crystal; symmetry; functional; density of states within about 0.2 eV of the Fermi energy [states/eV per atom]; shear modulus (VRH average) [GPa]; Hill-averaged Young's modulus [GPa]; single-crystal elastic constant C11 [GPa]; single-crystal elastic constant C12 [GPa]; single-crystal elastic constant C13 [GPa]
LiTiO2; I41/amd; DFT (PBEsol); 0.295; 136.2; 328.5; 474.9; 97.91; 65.72